Computed values

transition-state theory on rev-vdW-DF2//r²SCAN+rVV10 gives Mo(CO)6 adsorbed on α-cristobalite SiO2(101) surface with a single-silanol density of 4.9 nm⁻² (10 Pa gas pressure, 1.63 nm² cell) (remark: not checked against measurements) a log10 θ_eq of the intact molecule at 250 °C, neglecting reactions of -9.5.
transition-state theory on r²SCAN+rVV10 predicts that MoOCl4 adsorbed on H-capped germanium (100)-(2×1) surface, one H on each atom of the dimers (1.28 nm² of surface per supercell) (remark: not checked against measurements; an electron probably moves on adsorption) has an Arrhenius parameter E_a of molecular desorption at 250 °C of 0.87 eV, a log10 of the prefactor of molecular desorption in s⁻¹ at 250 °C of 16.2, a log10(k_des/s⁻¹) for molecular desorption at 150 °C of 5.9, a log10(k_des/s⁻¹) for molecular desorption at 250 °C of 7.9, a log10(k_des/s⁻¹) for molecular desorption at 350 °C of 9.2 and a log10(k_des/s⁻¹) for molecular desorption at 450 °C of 10.1.
transition-state theory on HSE06-D3(BJ)//r²SCAN+rVV10 predicts that the reaction Ru(EtCp)* + H2 → RuH* + EtCpH on amorphous Si3N4 with 4.3 NH2 and 4.3 NH per nm², carrying the product of N-H* + Ru(EtCp)(NC4H4) → N-Ru(EtCp)* + pyrrole (10 Pa gas pressure, 1.16 nm² cell) (remark: not checked against measurements; a lower path may exist; its edge-sharing tetrahedra may be unusually reactive; one patch of a glass that a learned potential made; the precursor's own reaction is doubtful; the product can fall back, so it assumes a further step that takes 1 s; the saddle covers only part of the step; the slab has a lower form; with estimated vibrations) has a lg(r_net / s⁻¹) per site, competing pathways excluded, T = 150 °C of -19.6, a lg(r_net / s⁻¹) per site, competing pathways excluded, T = 250 °C of -18.0, a lg(r_net / s⁻¹) per site, competing pathways excluded, T = 350 °C of -15.8 and a lg(r_net / s⁻¹) per site, competing pathways excluded, T = 450 °C of -12.6.
optB88-vdW//r²SCAN+rVV10 gives the reaction [C8H17O3P]H* + Hf(NMe2)4 → [C8H17O3P]Hf(NMe2)3* + HNMe2 (Hf(NMe2)4 = tetrakis(dimethylamido)hafnium) at a full inhibitor layer of octylphosphonic acid (bound by OctPO3H2 → PC8H18O3* + ½ H2; 5.7 per nm²), less one molecule per cell, on clean Ru(0001) (1.57 nm² of surface per supercell) (remark: not checked against measurements; a lower path may exist; from a constrained structure, not a true saddle; the reference layer relaxed to a lower form) an E_TS relative to the separated reactants of 5.08 eV and an energy barrier with respect to the adsorbed state of 6.09 eV.
transition-state theory on r²SCAN+rVV10 gives H2O adsorbed on a full inhibitor layer of HCOOH (bound by HCOOH + OH* → CHO2* + H2O; 6.7 per nm²) on amorphous HfO2 surface bearing 6.7 OH groups per nm² (10 Pa gas pressure, 1.19 nm² cell) (remark: this method missed its lab check on layers' densities and losses; one patch of a glass that a learned potential made) a log10 θ_eq of the intact molecule at 250 °C, neglecting reactions of -5.4.
RPBE//r²SCAN+rVV10 gives the reaction Ru(EtCp)2 → Ru(EtCp)* + EtCp* (Ru(EtCp)2 = bis(ethylcyclopentadienyl)ruthenium) on molybdenum (110) surface with an ordered (2×1) oxygen adlayer in three-fold hollows at half-monolayer coverage (1.12 nm² of surface per supercell) (remark: not checked against measurements) a reaction energy to the adsorbed products relative to the separated reactants (annealed surface) of 2.35 eV.
optB88-vdW//r²SCAN+rVV10 gives the reaction [C4H9S]* + HfCl4 → Cl* + [C4H9S]HfCl3* at a full inhibitor layer of butanethiol (bound by BuSH + OH* → C4H9S* + H2O; 5.5 per nm²) on hydroxylated wurtzite ZnO(0001), with 5.6 bridging OH per nm² (1.44 nm² cell) (remark: not checked against measurements; in the adsorbed product the ligand only bridges to the surface; other bonds change too; the polar slab has an unscreened field) a reaction energy with the products still adsorbed, referenced to the separated reactants of 0.80 eV.
transition-state theory on rev-vdW-DF2//r²SCAN+rVV10 predicts that the reaction Hf(OtBu)4 → Hf(OtBu)3* + OtBu* (Hf(OtBu)4 = tetrakis(tert-butoxo)hafnium) on bare NiAl(110) surface (10 Pa gas pressure, 0.92 nm² cell) (remark: this method missed its lab check on sticking probabilities; crowded by its periodic images; the product can fall back, so it assumes a further step that takes 1 s; the saddle may be that of another motion; with estimated vibrations) has a lg(r_net / s⁻¹) per site, competing pathways excluded, T = 150 °C of -15.6, a lg(r_net / s⁻¹) per site, competing pathways excluded, T = 250 °C of -16.6, a lg(r_net / s⁻¹) per site, competing pathways excluded, T = 350 °C of -17.3 and a lg(r_net / s⁻¹) per site, competing pathways excluded, T = 450 °C of -17.7.
transition-state theory on ωB97M-V//r²SCAN+rVV10 predicts that Mo(CO)6 adsorbed on a full inhibitor layer of octylphosphonic acid (bound by OctPO3H2 → OctPO3H2*; 4.5 per nm²) on amorphous Al2O3 surface bearing 7.2 OH groups per nm² (1.11 nm² of surface per supercell) (remark: not checked against measurements; one patch of a glass that a learned potential made; the reference layer relaxed to a lower form; the slab has a lower form; with estimated vibrations) has an Arrhenius parameter E_a of molecular desorption at 250 °C of 0.46 eV, a log10(k_des/s⁻¹) for molecular desorption at 150 °C of 10.9, a log10(k_des/s⁻¹) for molecular desorption at 250 °C of 12.0 and a log10(k_des/s⁻¹) for molecular desorption at 350 °C of 12.7.
transition-state theory on optB88-vdW//r²SCAN+rVV10 predicts that the reaction [C6H5S]* + HfCl4 → Cl* + [C6H5S]HfCl3* at a full inhibitor layer of benzenethiol (bound by PhSH → C6H5S* + ½ H2; 2.0 per nm²), less one molecule per cell, on bare W(110) (1.48 nm² cell, gas at 10 Pa) (remark: not checked against measurements; a higher saddle may lie on the way; the product can fall back, so it assumes a further step that takes 1 s; with estimated vibrations) has a lg(r_net / s⁻¹) per site, competing pathways excluded, T = 150 °C of -8.6, a lg(r_net / s⁻¹) per site, competing pathways excluded, T = 250 °C of -6.9 and a lg(r_net / s⁻¹) per site, competing pathways excluded, T = 350 °C of -5.8.
transition-state theory on r²SCAN+rVV10 predicts that the reaction [C5H8N]* + Ru(tmm)(CO)3 → [C5H8N]Ru(tmm)(CO)2* + CO (Ru(tmm)(CO)3 = tricarbonyl(trimethylenemethane)ruthenium) at a full inhibitor layer of pentanenitrile (bound by BuCN → C5H8N* + ½ H2; 2.8 per nm²) on bare TiN(100) surface (10 Pa gas pressure, 1.78 nm² cell) (remark: not checked against measurements; its electronic state is in doubt; with estimated vibrations) has an Arrhenius activation energy for reaction from the adsorbed state (250 °C) of 1.93 eV, a log10 of the prefactor of the reaction from the adsorbed state in s⁻¹ at 250 °C of 13.1 and a common logarithm of the forward reaction rate coefficient (per second, from the adsorbed state) at 250 °C of -5.5.
rev-vdW-DF2//r²SCAN+rVV10 gives the reaction C6H9* + H2O → hexyne + OH* at a full inhibitor layer of 3-hexyne (bound by hexyne → C6H9* + ½ H2; 3.4 per nm²) on clean Co(0001) (1.47 nm² of surface per supercell) (remark: r2SCAN+rVV10 missed its lab check on layers' densities and losses; a higher saddle may lie on the way) an energy barrier with respect to the adsorbed state of 0.99 eV and an E_TS relative to the separated reactants of 0.80 eV.